Crystal & Space group & Case & Theory & Remark & Result \\
\hline
4H-SiC & P63mc & P on C's site next to Sc on Si's site, on the quasi-cubic site of C and the quasi-cubic site of Si, net spin 1 μB at charge +1 and 0 μB at charge 0 & DD-r²SCAN & - & mass-weighted structural difference ΔQ = (Σ m_i ΔR_i²)^½ between charge states +1 and 0 0.96 amu^½ Å; ΔR_max between charge states +1 and 0 0.11 angstrom \\
substitutional Ti on Si sites at the WSi2(110)/TiN(111) interface (tetragonal WSi2, N-terminated TiN) & - & area per solute 0.71 nm², supercell with 4:9 surface cells, rotation angle 0.2°, in-plane strains in TiN of 1.2% and 0.4% & GGA-PBEsol & the same calculation in r2SCAN missed its lab check; an idealized interface, with no sites tried inside the TiN; the fracture surfaces are metastable & change in ideal work of separation per segregant atom, Rice-Wang thermodynamic model, segregant on the WSi2 fracture surface (negative if embrittling) 0.20 eV \\
hexagonal TaSi2 & P6_222 & Os(Si) & PBEsol on r²SCAN geometries & not checked against measurements & heat of solution of osmium (references: bulk Os and bulk Si) 2.12 eV \\
cubic Sc2O3 & Ia-3 & Ru(Sc), Wyckoff 8a site, 6-fold coordinated by O, mean neighbour distance 2.12 Å & r²SCAN & - & Q_Bader(Ru), q = -4 -0.10 e \\
InGaZnO4 & P2/m & Al on Ga's site next to a vacancy of Zn, with its cations ordered, net spin 0 μB at charge 0 and 1 μB at charge -1, in a metastable form at charge 0 & HISS & one charge is never the lowest (negative U); may be a broken-symmetry spin state; such values missed their lab check & vertical luminescence energy for conduction-band electron capture, initial defect charge 0 1.13 eV; vertical absorption energy for exciting an electron from the defect at charge -1 to the conduction band 3.85 eV; classical (Franck-Condon) emission energy for radiative hole capture at charge -1 0.19 eV; vertical hole photoionization energy of the defect in charge state 0 2.91 eV \\
bare rutile GeO2(110) & - & ordered monolayer of the alcohol C12H26O (R-OH → RO* + H*, R = dodecyl, H* on a surface anion), areal density 2.8 nm⁻², 1-molecule supercell & rev-vdW-DF2 & this kind of calculation missed its lab check; sensitive to the slab's thickness; such tilts were far too large & chain tilt angle from the surface normal 59 ° \\
Ti in place of one Ru atom 4.4 Å below the Ru(10-11) surface & - & - & BEEF-vdW on rescaled rev-vdW-DF2 geometries & the same calculation in rev-vdW-DF2 missed its lab check on pure metals & Ti_Ru defect formation energy with chemical potentials from solid Ti and solid Ru -1.10 eV \\
the reaction Ni(Me-amd)2* → Ni(CH3NC(CH3)NCH2)(Me-amd)* + H* on Ni/Si-terminated NiSi(111) precovered with 3.9 CH3 per nm² & - & 1.54 nm² cell, Me-amd: N,N'-dimethylacetamidinate & rev-vdW-DF2 & the layer rearranges into a higher form than its reference, and a lower one may exist & TS C···H distance (bond cleavage) 1.60 angstrom; transition-state imaginary-mode wavenumber with immobile slab atoms, sign dropped 821 cm⁻¹; net atomic Bader charges summed over the adsorbate in the transition state -1.62 e; ZPE correction to E_a,fwd -0.13 eV \\
cubic Rh & Fm-3m & pair of substitutional titanium (replacing rhodium) and interstitial hydrogen atoms, periodic simulation cell of 108 sites & r²SCAN & not checked against measurements; only an order of magnitude, with no vibrational entropy & log₁₀ K_pair at 100 °C (dilute-limit equilibrium ratio of pair concentration to the product of isolated-solute concentrations, all per host atom) 1.9; log₁₀ K_pair at 400 °C (dilute-limit equilibrium ratio of pair concentration to the product of isolated-solute concentrations, all per host atom) 1.8 \\
rhenium–thallium neutral-atom pair in isolation & - & putative electronic ground state & scalar-relativistic r²SCAN & - & energy of the next electron configuration found above the lowest at 1.8 Å separation 0.03 eV; energy of the next electron configuration found above the lowest at 2 Å separation 0.66 eV; energy of the next electron configuration found above the lowest at 2.2 Å separation 0.28 eV; energy of the next electron configuration found above the lowest at 2.4 Å separation 0.22 eV; energy of the next electron configuration found above the lowest at 2.6 Å separation 0.39 eV \\
orthorhombic MoN & Pnma & Zr(Mo), Δμ_i ≤ 0 and vacancy E_f ≥ 0 as the only bounds on the rich limits, no limits from other compounds & optB86b-vdW on r²SCAN geometries & not checked against measurements; the perfect host can distort, which makes this less sure & solution energy of Zr under Mo-rich conditions, relative to bulk Zr -1.88 eV; solution energy of Zr under N-rich conditions, relative to bulk Zr -2.96 eV \\
amorphous Al2O3 film with TiN(001) top and bottom electrodes & - & Al atom (bonded to 3 O at 1.84 to 1.87 Å; 1.6 Å from the defect's centre; 3.6 Å into the amorphous Al2O3 from the electrode's outer plane) at an O vacancy (2.2 Å into the amorphous Al2O3 from the electrode's outer plane) in a stack & LAK ΔSCF on r²SCAN geometries & atoms' shifts narrowly missed their lab check; one small model of the interface; the stack has a lower, rebuilt form; the oxide's binding energies are probably too high & Al 2p XPS peak position in binding energy (E_F = 0, calibrated to one measured peak) 75.49 eV \\
O3 on an initially clean (110) surface of GaSb & - & coverage 0.63 per nm², reacted: split into 3 × O (on Ga and Sb), 2 O-O bonds opened & RPBE-D3//r²SCAN+rVV10 & the same calculation in r2SCAN+rVV10 missed its lab check; other products may be lower & E_ads for reactive adsorption from the gas phase (negative if exothermic) -6.61 eV \\
diamond(001)-2×1, otherwise covered with H & - & reaction H(g) + Cl* → HCl(g) (abstraction by a radical) at a surface C atom, H bonded to a neighbouring C, A = 1.01 nm² per cell & rev-vdW-DF2//r²SCAN+rVV10 & not checked against measurements & adsorption energy before reaction (negative if bound) -0.09 eV; energy of reaction between isolated reactants and isolated products -0.65 eV; reaction energy excluding product desorption (separated reactants to adsorbed products) -0.83 eV; desorption energy of the volatile product 0.18 eV \\
a free-standing (101) film of 8 cation layers cut from polar orthorhombic (Pca21) Hf0.5Zr0.5O2 & - & polar axis c, Hf and Zr in alternate planes, with 1 × (O added as a peroxide) on each face per 37 Å² cell & HSE06 on r²SCAN+rVV10 geometries & this method missed its lab check; it may have no barrier to the lower form; only metastable; the k-mesh can miss a band edge & ionisation energy I from bulk E_v at the surface with positive bound charge 6.97 eV; ionization energy (IE) from the bulk VBM at the face with negative polarization charge 9.33 eV \\
bare, unpassivated (10-10) AlN & - & As atom (in AsH2; bonded to 2 H, and to 2 Al of the surface) of reacted AsH3 (split into AsH2 (on Al) and H (on N)), θ = 1.08 nm⁻² & HSE06 ΔSCF on r²SCAN+rVV10 geometries & its lab check passed, but had no case like this; its calibration, in a metal, may not carry over; other products may be lower & As 3d5/2 core ionization energy (relative to the vacuum level of the surface with no adsorbate, calibrated using one experimental peak) 46.60 eV \\
Ir(111) surface with a (2×2) overlayer of O in fcc hollows at 0.25 ML coverage & - & band of the C-C stretch of CH bonded to two C and Ru (the lower in wavenumber of 2 such; 2 modes per cell) at the reacting site after the step RuCp2 → C10H9Ru* + H* (RuCp2 dissociates at a C-H bond of a ring), cell area 1.0 nm² & GGA-PBEsol & such values missed their lab check in r2SCAN+rVV10; the product may have lower forms & intensity-weighted average harmonic wavenumber 1120 cm⁻¹ \\
SiHCl2 on CoSi(100) (Co/Si termination) precovered by N,N′-dimethylacetamidinate at 3.2 per nm² & - & 1.56 nm² cell, Me-amd: N,N'-dimethylacetamidinate & RPBE//rev-vdW-DF2 & the same calculation in rev-vdW-DF2 missed its lab check on clean surfaces; the layer has a lower arrangement that the search missed & formation energy (gas-phase references: HCl, SiH4, H2) -0.36 eV \\
the aqueous cleavage of the Si-O bond of Si(OSiH3)2F-OSiH3 (a cluster model of SiO2) by acid hydrolysis with H3O⁺ & - & 3 further explicit waters, etchant at 1 mol/L, associative path & r²SCAN-D4/SMD//B3LYP-D4 & this method missed its lab check; in ωB97M-V/SMD it lies below a neighboring minimum, so is no barrier from that side; probably too high, as the hydronium must stay beside the bond & Gibbs energy ΔG of the Si–O bond-breaking transition state TS3 at 25 °C referenced to infinitely separated reactants 77.8 kJ mol⁻¹ \\
the reaction SiH3CH3* → CH3* + SiH3* on Si-terminated C54-TiSi2(111) precovered with 4.4 CH3CH(CH3)O per nm² & - & 1.36 nm² cell & r²SCAN+rVV10//rev-vdW-DF2 & the same calculation in rev-vdW-DF2 missed its lab check on clean surfaces' barriers; the layer has a lower arrangement that the search missed; the surface itself rearranges; counts from the reactant's rearranged layer; the top may be too high, as its layer is in a higher form than the reactant's; the search may have missed a lower arrangement of the layer & apparent activation barrier, referenced to the gas-phase reactant 1.82 eV \\
cubic AlAs & F-43m & primary knock-on aluminum atom, PKA bonded to 4 As, 144-atom supercell, T = 0 K, recoil about 3° off [100] and 53° from the direction to a bonded neighbor, impact parameter 1.8 Å with the As atom 4.3 Å ahead & r²SCAN molecular dynamics & - & highest kinetic energy reached by any atom except the primary knock-on atom after a recoil of 6.91 eV 1.3 eV; highest kinetic energy reached by any atom except the primary knock-on atom after a recoil of 8.29 eV 1.1 eV; highest kinetic energy reached by any atom except the primary knock-on atom after a recoil of 9.95 eV 1.2 eV; highest kinetic energy reached by any atom except the primary knock-on atom after a recoil of 11.9 eV 1.5 eV; highest kinetic energy reached by any atom except the primary knock-on atom after a recoil of 14.3 eV 1.7 eV; highest kinetic energy reached by any atom except the primary knock-on atom after a recoil of 17.2 eV 3.4 eV \\
cubic RuSi & Pm-3m & Al(i) & r²SCAN & not checked against measurements; it pushes an atom of Si off its site & heat of solution of Al from bulk aluminum 5.76 eV \\
gaseous ReH2 & - & name: rhenium dihydride & binary-encounter-Bethe (BEB) theory on G0W0 levels//ωB97X-D3(BJ) & not checked against measurements; a ground state's spin is unsure & peak electron-impact total ionization cross section (TICS) 7.30 Å²; electron impact energy at maximum σ_ion 62 eV \\
acetic acid adsorbed on zinc-blende ZnS(110), with one H2S for each top Zn, a third of them split into SH and H & - & associative (non-dissociative) adsorption at 0.82 nm⁻² & r²SCAN+rVV10 & not checked against measurements & adsorption energy, negative when adsorption is favourable -0.71 eV \\
InP & - & (Mg(In) + N(P)) complex, ground-state structure at each charge state q & r²SCAN & - & lowest principal value of the elastic dipole tensor for q = -1, E_F = E_VBM (positive = expansive) -12.9 eV; intermediate principal double-force moment of the defect (elastic dipole, positive = expansive), charge -1, Fermi level at the top of the valence band -12.9 eV; largest principal elastic dipole component, q = -1, Fermi level referenced to and set at the VBM (positive sign for lattice dilation) -12.3 eV \\
α-quartz SiO2 & P3221 & F on O's site next to Zr on Si's site, in its lowest form at each charge & HSE06 & not checked against measurements & thermodynamic transition level ε(+1/-1) relative to the valence band maximum at a hydrostatic volumetric strain of -1.5% 5.236 eV; thermodynamic transition level ε(+1/-1) relative to the valence band maximum at a hydrostatic volumetric strain of +1.5% 5.162 eV; defect level E(+1/-1) − E_v, (001) biaxial strain of -2% 5.296 eV; defect level E(+1/-1) − E_v, (001) biaxial strain of +2% 5.084 eV; (+1/-1) charge transition level above the VBM at -1% strain under uniaxial stress along [100], most favorable defect orientation 5.221 eV; (+1/-1) charge transition level above the VBM at +1% strain under uniaxial stress along [100], most favorable defect orientation 5.163 eV \\
orthorhombic Si2N2O & Cmc2_1 & (N(O) + O(N)) complex, charge +1, spin 1/2, about C1 symmetry, nucleus: Si with 3 N at 1.66 to 1.70 Å and 1 O at 1.78 Å, 1.66 Å from the atom with the most spin & r²SCAN on HSE06 geometries & the isotropic part lacks core polarization & isotropic HFCC of ²⁹Si 39.5 MHz; ²⁹Si anisotropic hyperfine parameter b (with A∥ = a + 2b) -1.36 MHz \\
amorphous Ga-Zn mixed oxide with a molar Ga-to-Zn ratio of 1:1 & - & O atom (bonded to 1 Ga and 3 Zn; 2.93 Å from the defect) at interstitial H (charge -1; as H on metal; nearest metals Zn at 1.6 Å, Ga at 1.8 Å, Zn at 2.4 Å, Ga at 3.0 Å and Zn at 3.1 Å) & r²SCAN & such values missed their lab check; a learned potential made the glass; usually not the lowest form at this charge & C_Q(¹⁷O) -2.73 MHz; electric field gradient asymmetry parameter 0.71 \\
the first transition state in the aqueous cleavage of the Si-H bond of SiH3-H by NH2O⁻ & - & 3 further explicit waters, etchant at 1 mol/L, associative path; at this point: Si-O forms and H transfer & B3LYP-D4/C-PCM & - & Si–H distance to the leaving group 1.487 angstrom; imaginary frequency magnitude 431 cm⁻¹; d(Si–O) of the forming bond 2.294 angstrom; attack angle relative to the bond to the leaving group 80 ° \\
H-terminated Ge(111) with one H per top-layer Ge atom & - & etch step I(g) → I (on its neighbour Ge), with the surface's Ge-Ge parted (the first reaction of I• near the Ge-Ge back bond of (*Ge)GeI3; once the site has reacted with 2 HI), 1.25 nm² surface cell & HSE06-D3(BJ)//r²SCAN+rVV10 with a ωB97M-V cluster correction & not checked against measurements; without the halogen atom's spin-orbit coupling & adsorption energy before reaction (negative if bound) -0.52 eV \\
an extra W atom in amorphous Si3N4 & - & Fermi level at mid-gap & HSE06 on r²SCAN geometries & not checked against measurements; a learned potential made the glass; no lower charge was tried; the guest binds to a flaw of the glass in some cells & stable charge state q 0.00 e \\
H-saturated Si(110) (one H per surface Si) after addition of 3.2 H/nm² & - & recoil ejection of H from the surface, outermost H atom with 1 H-Si bond to the surface, recoil along the outward surface normal, 1.25 nm² cell, 0 K & PBEsol on r²SCAN geometries & the same calculation in r2SCAN missed its lab check on differences between elements' cohesive energies & unrelaxed removal energy of neutral H (all atoms fixed) 3.84 eV \\